DFT results

Within rev-vdW-DF2, the reaction Mo2N(s) + MoO2Br2(g) → MoBr2(s) + MoO2(s) + MoN(s) (remark: this method missed its lab check, putting depositions too far uphill) is found to have a ΔEel for the reaction of -2.52 eV, a Gibbs reaction energy at 200 °C, all gases at 1 bar each of -1.26 eV, a Gibbs reaction energy at 300 °C, all gases at 1 bar each of -1.01 eV and a Gibbs reaction energy at 400 °C, all gases at 1 bar each of -0.76 eV.
Within HSE06 ΔSCF on r²SCAN geometries, an O atom (neighbours Ga at 1.98 Å (which has 4 O), In at 2.10 Å (5 O), Zn at 2.11 Å (4 O); 2.47 Å from the defect) at an O vacancy holding one H (charge +1; as H on metal; the missing O was bonded to 1 In, 1 Ga and 1 Zn; nearest metals Ga at 1.8 Å, Zn at 2.0 Å, In at 2.2 Å, In at 3.3 Å and In at 3.7 Å) in amorphous In-Ga-Zn oxide (In:Ga:Zn = 10:1:1) (remark: not checked against measurements; a learned potential made the glass; the structure isn't a minimum in HSE06; without the cell's charged background, about 0.2 eV higher per unit of positive charge) is found to have an O 1s core-level binding energy shift relative to the O average in the defect-free film of -0.03 eV.
Within PBEsol ΔSCF on r²SCAN+rVV10 geometries, a Si atom (in C4H13N2Si; bonded to H and 2 N, and to O of the surface) of the adsorbed product of the step O-H* + SiH(NMe2)3 → O-SiH(NMe2)2* + HNMe2 on hydroxylated monoclinic HfO2(-111), with 2.3 terminal OH, 2.3 bridging OH and 2.3 H2O per nm² (coverage 0.76 per nm²) (remark: not checked against measurements; the product may have lower forms) is found to have a Si 2p3/2 CLS vs. Si bonded to H and 3 N in gas-phase SiH(NMe2)3 of -0.23 eV.
Within LAK on r²SCAN geometries, a Zn atom (bonded to 3 O; to 4 O without the defect; 2.37 Å from the defect) at an O vacancy (charge 0; the missing O was bonded to 1 In and 3 Zn; nearest metals Zn at 1.5 Å, Zn at 2.0 Å, Zn at 2.4 Å, In at 2.5 Å and Zn at 3.1 Å) in amorphous indium-zinc oxide (1:5 In:Zn) (remark: such values missed their lab check; a learned potential made the glass) is found to have a zinc-67 quadrupolar coupling C_Q of 39.3 MHz.